Computed values

Compound & Symmetry & Case & Functional & Theoretical energy gap [eV] \\
\hline
SnCaHf$_{2}$O$_{6}$ & Amm2 & on the lattice of SnSrHf2O6 & PBE0@PBE & 5.1 \\